At the PET-MAD-S 1.6 (machine-learned potential) level, a neutral N self-interstitial (N$_\text{i}$) in Ga$_2$NP (No. 160) (relative to the pure elements, supercell of 28 atoms) shows a formation energy of 2.30 eV.
At the DFT-PBEsol level, a neutral P vacancy (next to 6 Ti) in TiWCP (P-6m2) (32-atom cell, from the pure elements) (remark: doubtful: it includes the strain energy of another functional's geometry) shows a formation energy of 2.92 eV.
At the SevenNet-l3i5 (machine-learned potential) level, a neutral Lu interstitial in LuScSi2O7 (C2) (33-atom cell, from the pure elements) shows a formation energy of 3.70 eV.
At the AM05 level, a neutral Ge self-interstitial (Ge$_\text{i}$) in GeSi$_2$ (No. 8) (36-atom supercell, Ge-rich conditions) (remark: doubtful: it includes the strain energy of another functional's geometry) shows a formation energy of 2.65 eV.
At the SevenNet-0 (machine-learned potential) level, a neutral F interstitial in galena (PbS) (Fm-3m) (32-atom cell, S-rich) shows a formation energy of -2.29 eV.
At the DFT-PBE level, a neutral Sc-on-Y antisite (site 3 of 4) in Y9Sc2InN12 (C2/m) (24-atom cell, from the pure elements) shows a formation energy of -0.05 eV.
At the r²SCAN+SOC level, a neutral vacant Au site (Va$_\text{Au}$) in Zr-Ir-Au-Sn compound Zr$_2$IrAuSn$_2$ (No. 160) (relative to the pure elements, supercell of 24 atoms) (remark: doubtful: it includes the strain energy of another functional's geometry) shows a formation energy of 2.59 eV.
At the DFT-PBEsol level, a neutral Ge vacancy in TiSnGe2O8 (Cmmm) (24-atom cell, from the pure elements) (remark: doubtful) shows a formation energy of 11.68 eV.